Ni$_5$(TeO$_3$)$_4$Cl$_2$ in C2/c; r²SCAN+U+rVV10; average Bader volume of Ni: 9.3 Å^3; average Bader volume of Te: 19.8 Å^3; average Bader volume of Cl: 28.4 Å^3; average Bader volume of O: 12.7 Å^3
Mg$_2$Ga$_4$Sn in P$\bar{1}$; r²SCAN; average Bader volume of Mg: 7.4 Å^3; average Bader volume of Ga: 24.1 Å^3; average Bader volume of Sn: 32.5 Å^3
Mg$_3$Rh$_2$Cu in Cmmm; r²SCAN; average Bader volume of Mg: 5.3 Å^3; average Bader volume of Rh: 26.3 Å^3; average Bader volume of Cu: 20.2 Å^3
V$_8$MoCr$_2$ in C2/m; r²SCAN; average Bader volume of V: 12.3 Å^3; average Bader volume of Mo: 18.5 Å^3; average Bader volume of Cr: 14.0 Å^3
L10 PdPt in P4/mmm; r²SCAN; average Bader volume of Pd: 13.9 Å^3; average Bader volume of Pt: 16.3 Å^3
ScPd$_2$Sn$_2$ in Pmmn; r²SCAN; average Bader volume of Sc: 11.4 Å^3; average Bader volume of Pd: 21.6 Å^3; average Bader volume of Sn: 23.4 Å^3
CaIrSn in P4/nmm; r²SCAN+rVV10; average Bader volume of Ca: 14.6 Å^3; average Bader volume of Ir: 23.2 Å^3; average Bader volume of Sn: 30.5 Å^3
Sr$_2$ZnTe$_2$F$_2$ in P$\bar{4}$m2; r²SCAN; average Bader volume of Sr: 18.0 Å^3; average Bader volume of Zn: 16.6 Å^3; average Bader volume of Te: 43.1 Å^3; average Bader volume of F: 14.6 Å^3
filled skutterudite YbCo$_4$P$_{12}$; r²SCAN; average Bader volume of Yb: 14.1 Å^3; average Bader volume of Co: 10.2 Å^3; average Bader volume of P: 14.9 Å^3
CaSn$_2$I$_6$ in R$\bar{3}$m; r²SCAN+rVV10; average Bader volume of Ca: 14.5 Å^3; average Bader volume of Sn: 25.1 Å^3; average Bader volume of I: 49.7 Å^3
Mg$_2$Pt$_9$Cu in P4/mmm; r²SCAN; average Bader volume of Mg: 4.9 Å^3; average Bader volume of Pt: 17.7 Å^3; average Bader volume of Cu: 10.0 Å^3
RbAcVS$_4$ in P2$_1$/m; r²SCAN+rVV10; average Bader volume of Rb: 28.3 Å^3; average Bader volume of Ac: 24.5 Å^3; average Bader volume of V: 10.1 Å^3; average Bader volume of S: 33.5 Å^3
Sr$_3$Cu$_2$In$_9$ in Immm; r²SCAN; average Bader volume of Sr: 20.5 Å^3; average Bader volume of Cu: 19.8 Å^3; average Bader volume of In: 28.6 Å^3
TbMn2O5 in Pbam; r²SCAN+U; average Bader volume of Tb: 13.3 Å^3; average Bader volume of Mn: 7.7 Å^3; average Bader volume of O: 11.9 Å^3
nickel(II) sulfide in P6$_3$/m; r²SCAN; average Bader volume of Ni: 12.0 Å^3; average Bader volume of S: 22.7 Å^3
Sr$_2$Pd$_3$AgGa$_4$ in P$\bar{4}$m2; r²SCAN; average Bader volume of Sr: 18.7 Å^3; average Bader volume of Pd: 24.2 Å^3; average Bader volume of Ag: 22.0 Å^3; average Bader volume of Ga: 18.0 Å^3
KAgZnCl$_5$ in C2/c; r²SCAN+rVV10; average Bader volume of K: 21.2 Å^3; average Bader volume of Ag: 16.7 Å^3; average Bader volume of Zn: 12.8 Å^3; average Bader volume of Cl: 31.2 Å^3
Y$_2$Au$_2$Sn in P4/mbm; r²SCAN; average Bader volume of Y: 15.5 Å^3; average Bader volume of Au: 28.0 Å^3; average Bader volume of Sn: 30.2 Å^3
Rb$_2$Bi$_2$(SeO$_3$)$_3$F$_2$ in Cm; r²SCAN; average Bader volume of Rb: 24.5 Å^3; average Bader volume of Bi: 17.6 Å^3; average Bader volume of Se: 16.4 Å^3; average Bader volume of O: 15.7 Å^3; average Bader volume of F: 14.4 Å^3
C$_{24}$H$_{26}$N$_4$O$_{14}$ in P$\bar{1}$; r²SCAN+rVV10; average Bader volume of C: 8.6 Å^3; average Bader volume of H: 4.7 Å^3; average Bader volume of O: 16.8 Å^3; average Bader volume of N: 10.1 Å^3
Pd$_5$InAs in P4/mmm; r²SCAN; average Bader volume of Pd: 16.8 Å^3; average Bader volume of In: 14.8 Å^3; average Bader volume of As: 14.3 Å^3
Pd$_3$InP in P1; r²SCAN; average Bader volume of Pd: 17.5 Å^3; average Bader volume of In: 17.4 Å^3; average Bader volume of P: 14.3 Å^3
CuAuAl$_2$Te$_4$ in I$\bar{4}$; r²SCAN+rVV10; average Bader volume of Cu: 16.9 Å^3; average Bader volume of Au: 28.6 Å^3; average Bader volume of Al: 8.7 Å^3; average Bader volume of Te: 40.8 Å^3
PdGeSe in Pca2$_1$; r²SCAN; average Bader volume of Pd: 17.9 Å^3; average Bader volume of Ge: 16.4 Å^3; average Bader volume of Se: 21.9 Å^3
Ca4ScAg5 in P4/mmm; r²SCAN; average Bader volume of Ca: 15.0 Å^3; average Bader volume of Sc: 12.7 Å^3; average Bader volume of Ag: 33.2 Å^3
Cs4AgAuF in P21/m; r²SCAN; average Bader volume of Cs: 50.1 Å^3; average Bader volume of Ag: 67.3 Å^3; average Bader volume of Au: 58.2 Å^3; average Bader volume of F: 20.0 Å^3
manganese(II) tetrafluoroborate in Pnma; r²SCAN+U; average Bader volume of Mn: 10.0 Å^3; average Bader volume of B: 1.0 Å^3; average Bader volume of F: 14.1 Å^3
Cu2SbTe2 in P63/mmc; r²SCAN+rVV10; average Bader volume of Cu: 13.6 Å^3; average Bader volume of Sb: 22.7 Å^3; average Bader volume of Te: 31.5 Å^3
La$_2$Rh$_3$IrSi$_4$ in P$\bar{4}$m2; r²SCAN; average Bader volume of La: 20.2 Å^3; average Bader volume of Rh: 18.8 Å^3; average Bader volume of Ir: 22.1 Å^3; average Bader volume of Si: 14.4 Å^3
LaGaSi in P3m1; r²SCAN; average Bader volume of La: 23.5 Å^3; average Bader volume of Ga: 20.8 Å^3; average Bader volume of Si: 23.7 Å^3
Rb$_2$AuSb in Cmcm; r²SCAN+rVV10; average Bader volume of Rb: 30.9 Å^3; average Bader volume of Au: 36.8 Å^3; average Bader volume of Sb: 47.6 Å^3
Ho$_6$MnBi$_2$ in P$\bar{6}$2m; r²SCAN+rVV10; average Bader volume of Ho: 21.9 Å^3; average Bader volume of Mn: 34.0 Å^3; average Bader volume of Bi: 41.8 Å^3